DFT results

TaNbAsP (Cm), +0.75% uniaxial strain parallel to [010] by DFT-PBEsol -> lattice parameter a 11.91 angstrom, unit cell dimension b 3.388 angstrom, unit-cell edge length c 10.12 angstrom, D<sub>calc</sub> 9.645 g/cm^3, mean nearest-neighbor separation 2.538 angstrom, minimum first-shell distance around Ta 2.500 angstrom